Calculated properties

Crystal & Case & Functional & Remark & Result \\
\hline
defect complex of an oxygen vacancy and an added nitrogen atom near the a-HfO$_{2}$/a-InGa$_{3}$Zn$_{2}$O$_{8}$ heterointerface & a-InGa$_{3}$Zn$_{2}$O$_{8}$ side of interface 1, d = 2.5 Å & HISS & one site in one model; the glass itself may hold the carrier; includes a wider rearrangement of the stack; the same calculation in HSE06 missed its lab check & 0/-1 CTL referenced to the VBM of amorphous InGa$_{3}$Zn$_{2}$O$_{8}$ 3.49 eV \\
vacant O site near the boundary between non-crystalline Al$_{2}$O$_{3}$ and non-crystalline InGa$_{3}$Zn$_{2}$O$_{8}$ & distance to interface 2 = 0.8 Å, in a-InGa$_{3}$Zn$_{2}$O$_{8}$, nearest neighbors 1 × Al, 2 × Ga & TASK & one site in one model; one charge is only metastable; the glass itself may hold the carrier; a lower structure may be missing; the same calculation in HSE06 missed its lab check & +2/0 CTL referenced to the VBM of amorphous InGa$_{3}$Zn$_{2}$O$_{8}$ 2.90 eV \\